| Crystal | System | Method | Remark | Result |
|---|---|---|---|---|
| reaction of the SiGe model cluster SiH(GeH₃)(OH)-GeH₃ with HF₂⁻ and NH₄⁺ in water that breaks the Si–Ge bond | with 3 extra water molecules treated explicitly, 1 mol L⁻¹ preassembled etchant, via an associative pathway | ωB97M-V/SMD//B3LYP-D4 | this method missed its lab check; the change with temperature is unreliable; ωB97M-V's barriers for Ge and SiGe are far above those from measured etch rates | Gibbs energy barrier at 80 °C (largest rise from the reactants or any minimum reached first) 67.9 kJ/mol; log10 of the Eyring rate per bond in s⁻¹ (80 °C, 1 mol/L of preassociated etchant) 2.8 |
| Ge–O bond cleavage in Ge(OGeH₃)₂(OH)-OGeH₃ (a cluster model of GeO₂) by H₃PO₄ in aqueous solution | 1 M etchant, 3 more waters treated explicitly, associative channel | ωB97M-V/SMD//B3LYP-D4 | this method missed its lab check; the change with temperature is unreliable | Gibbs energy barrier at 80 °C (largest rise from the reactants or any minimum reached first) 54.7 kJ/mol; log10 of the Eyring rate per bond in s⁻¹ (80 °C, 1 mol/L of etchant) 4.8; Gibbs energy barrier at 160 °C (largest rise from the reactants or any minimum reached first) 75.3 kJ/mol; log10 of the Eyring rate per bond in s⁻¹ (160 °C, 1 mol/L of etchant) 3.9 |
| the aqueous cleavage of the In-N bond of In(OH)F(H2O)-NHIn(OH)2(H2O) (a cluster model of InN) by HF with H3O⁺ | 3 further explicit waters, etchant at 1 mol/L, its parts already together, a path on which the metal first binds the new group | ωB97M-V/SMD//B3LYP-D4 | this method missed its lab check; the change with temperature is unreliable; the metal has fewer neighbors than in many solids, so may react far more easily than its film; the metal may hold too few waters; ωB97M-V's barriers on metals are below measured ones; forms with a further bridge, which can be much lower, were left out | Gibbs energy barrier at 80 °C (largest rise from the reactants or any minimum reached first) 71.8 kJ/mol; log10 of the Eyring rate per bond in s⁻¹ (80 °C, 1 mol/L of preassociated etchant) 2.2 |
| breaking of the Si-N bond by F⁻(aq) in silicon nitride modeled as the cluster SiF₃-NHSiF₃ | 1 M etchant, 3 more waters treated explicitly, associative channel | ωB97M-V/SMD//B3LYP-D4 | this method missed its lab check; the change with temperature is unreliable; ωB97M-V's Si-N barriers are far below those from measured etch rates | Gibbs energy barrier at 80 °C (largest rise from the reactants or any minimum reached first) 60.1 kJ/mol; log10 of the Eyring rate per bond in s⁻¹ (80 °C, 1 mol/L of etchant) 4.0 |
| aqueous cleavage of the In-O bond of In(OH)2(H2O)-OZn(OH)(H2O)2 (a cluster model of an oxide of In, Ga, Zn or Sn, such as IGZO or ITO) by H2O2 (keeping its O-O bond) | pathway with the entering group first bound to the metal, at 1 M etchant with 3 more explicit waters | ωB97M-V/SMD//B3LYP-D4 | this method missed its lab check; the change with temperature is unreliable; the metal has fewer neighbors than in many solids, so may react far more easily than its film; the metal may hold too few waters; ωB97M-V's barriers on metals are below measured ones; forms with a further bridge, which can be much lower, were left out | Gibbs energy barrier at 80 °C (largest rise from the reactants or any minimum reached first) 30.9 kJ/mol; log10 of the Eyring rate per bond in s⁻¹ (80 °C, 1 mol/L of etchant) 8.3 |
| acid hydrolysis of the Ge–Se bond in the GeSe cluster model GeH₂(OH)-SeGeH₃ by aqueous H₃O⁺ | 1 M etchant, 3 more waters treated explicitly, associative channel | ωB97M-V/SMD//B3LYP-D4 | this method missed its lab check; the change with temperature is unreliable; probably too high, as the hydronium must stay beside the bond | Gibbs energy barrier at 80 °C (largest rise from the reactants or any minimum reached first) 111.0 kJ/mol; log10 of the Eyring rate per bond in s⁻¹ (80 °C, 1 mol/L of etchant) -3.6; Gibbs energy barrier at 160 °C (largest rise from the reactants or any minimum reached first) 127.2 kJ/mol; log10 of the Eyring rate per bond in s⁻¹ (160 °C, 1 mol/L of etchant) -2.4 |
| Ti–O bond cleavage in Ti(OH)₃-OTi(OH)₃ (a cluster model of TiO₂) by H₃PO₄ in aqueous solution | no additional explicit waters, 1 M etchant, path with the incoming group binding the metal first | ωB97M-V/SMD//B3LYP-D4 | this method missed its lab check; the change with temperature is unreliable; the metal has fewer neighbors than in many solids, so may react far more easily than its film; the metal may hold too few waters; ωB97M-V's barriers on metals are below measured ones; forms with a further bridge, which can be much lower, were left out | Gibbs energy barrier at 80 °C (largest rise from the reactants or any minimum reached first) 59.8 kJ/mol; log10 of the Eyring rate per bond in s⁻¹ (80 °C, 1 mol/L of etchant) 4.0; Gibbs energy barrier at 160 °C (largest rise from the reactants or any minimum reached first) 61.9 kJ/mol; log10 of the Eyring rate per bond in s⁻¹ (160 °C, 1 mol/L of etchant) 5.5 |
| H₂O₂/F⁻ oxidation of the Si-H bond in the SiGe cluster model SiH(GeH₃)₂-H, in water | 3 extra explicit H2O, preassociated etchant at 1 mol/L, multistep oxidation | ωB97M-V/SMD//B3LYP-D4 | this method missed its lab check; the change with temperature is unreliable | Gibbs energy barrier at 80 °C (largest rise from the reactants or any minimum reached first) 141.4 kJ/mol; log10 of the Eyring rate per bond in s⁻¹ (80 °C, 1 mol/L of preassociated etchant) -8.0 |
| aqueous cleavage of the Si-O bond of Si(OH)3-OPO(OH)2 (a cluster model of phosphosilicate glass) by OH⁻ with N(CH3)4⁺ | with 3 extra water molecules treated explicitly, 1 mol L⁻¹ preassembled etchant, via an associative pathway | ωB97M-V/SMD//B3LYP-D4 | this method missed its lab check; the change with temperature is unreliable | Gibbs energy barrier at 80 °C (largest rise from the reactants or any minimum reached first) 51.6 kJ/mol; log10 of the Eyring rate per bond in s⁻¹ (80 °C, 1 mol/L of preassociated etchant) 5.2 |
| the aqueous cleavage of the Ge-Ge bond of Ge(GeH3)(OH)2-GeH3 (a cluster model of germanium) by water | 2 further explicit waters, in pure water, direct path with no adduct | ωB97M-V/SMD//B3LYP-D4 | this method missed its lab check; the change with temperature is unreliable; ωB97M-V's barriers for Ge and SiGe are far above those from measured etch rates | Gibbs energy barrier at 80 °C (largest rise from the reactants or any minimum reached first) 158.0 kJ/mol; log10 of the Eyring rate per bond in s⁻¹ (80 °C, in pure water) -10.5; Gibbs energy barrier at 160 °C (largest rise from the reactants or any minimum reached first) 173.2 kJ/mol; log10 of the Eyring rate per bond in s⁻¹ (160 °C, in pure water) -7.9 |
| Zr(OH)₃-OZr(OH)₃ + NH₂OH(aq) (Zr–O cleavage, attack via the etchant's O, ZrO₂ cluster model) | pathway with the entering group first bound to the metal, at 1 M etchant with 3 more explicit waters | ωB97M-V/SMD//B3LYP-D4 | this method missed its lab check; the change with temperature is unreliable; the metal has fewer neighbors than in many solids, so may react far more easily than its film; the metal may hold too few waters; ωB97M-V's barriers on metals are below measured ones; forms with a further bridge, which can be much lower, were left out | Gibbs energy barrier at 80 °C (largest rise from the reactants or any minimum reached first) 54.6 kJ/mol; log10 of the Eyring rate per bond in s⁻¹ (80 °C, 1 mol/L of etchant) 4.8 |
| the aqueous cleavage of the Sc-N bond of Sc(OH)F(H2O)-NHSc(OH)2(H2O) (a cluster model of ScN) by OH⁻ | 3 further explicit waters, etchant at 1 mol/L, hydrolysis | ωB97M-V/SMD//B3LYP-D4 | this method missed its lab check; the change with temperature is unreliable; the metal has fewer neighbors than in many solids, so may react far more easily than its film; the metal may hold too few waters; ωB97M-V's barriers on metals are below measured ones; forms with a further bridge, which can be much lower, were left out | Gibbs energy barrier at 80 °C (largest rise from the reactants or any minimum reached first) 43.1 kJ/mol; log10 of the Eyring rate per bond in s⁻¹ (80 °C, 1 mol/L of etchant) 6.5 |
| aqueous oxidation of the Si-P bond of SiH2(OH)-PH2 (a cluster model of phosphorus-doped silicon) by H2O2 with HF | 3 extra explicit H2O, preassociated etchant at 1 mol/L, multistep oxidation | ωB97M-V/SMD//B3LYP-D4 | this method missed its lab check; the change with temperature is unreliable | Gibbs energy barrier at 80 °C (largest rise from the reactants or any minimum reached first) 104.6 kJ/mol; log10 of the Eyring rate per bond in s⁻¹ (80 °C, 1 mol/L of preassociated etchant) -2.6 |
| aqueous cleavage of the Si-O bond of Si(OSi(OH)3)2(OH)-OSi(OH)3 (a cluster model of SiO2) by H3PO4 | 1 M etchant, 3 more waters treated explicitly, associative channel | ωB97M-V/SMD//B3LYP-D4 | this method missed its lab check; the change with temperature is unreliable | Gibbs energy barrier at 80 °C (largest rise from the reactants or any minimum reached first) 81.1 kJ/mol; log10 of the Eyring rate per bond in s⁻¹ (80 °C, 1 mol/L of etchant) 0.9; Gibbs energy barrier at 160 °C (largest rise from the reactants or any minimum reached first) 102.7 kJ/mol; log10 of the Eyring rate per bond in s⁻¹ (160 °C, 1 mol/L of etchant) 0.6 |
| acid hydrolysis of the Ti–O bond in the TiO₂ cluster model Ti(OH)₃-OTi(OH)₃ by aqueous H₃O⁺ | cluster-continuum, 1 added explicit waters, etchant at 1 M, hydrolysis path | ωB97M-V/SMD//B3LYP-D4 | this method missed its lab check; the change with temperature is unreliable; the metal has fewer neighbors than in many solids, so may react far more easily than its film; the metal may hold too few waters; with so few waters the barrier may be far off; ωB97M-V's barriers on metals are below measured ones; forms with a further bridge, which can be much lower, were left out | Gibbs energy barrier at 80 °C (largest rise from the reactants or any minimum reached first) 53.3 kJ/mol; log10 of the Eyring rate per bond in s⁻¹ (80 °C, 1 mol/L of etchant) 5.0; Gibbs energy barrier at 160 °C (largest rise from the reactants or any minimum reached first) 55.9 kJ/mol; log10 of the Eyring rate per bond in s⁻¹ (160 °C, 1 mol/L of etchant) 6.2 |
| acid hydrolysis of the Ge–Si bond in the SiGe cluster model Ge(SiH₃)₃-SiH₃ by aqueous H₃O⁺ | 3 additional explicit water molecules, 1 M etchant, dissociative pathway | ωB97M-V/SMD//B3LYP-D4 | this method missed its lab check; the change with temperature is unreliable; ωB97M-V's barriers for Ge and SiGe are far above those from measured etch rates | Gibbs energy barrier at 80 °C (largest rise from the reactants or any minimum reached first) 221.3 kJ/mol; log10 of the Eyring rate per bond in s⁻¹ (80 °C, 1 mol/L of etchant) -19.9; Gibbs energy barrier at 160 °C (largest rise from the reactants or any minimum reached first) 234.7 kJ/mol; log10 of the Eyring rate per bond in s⁻¹ (160 °C, 1 mol/L of etchant) -15.3 |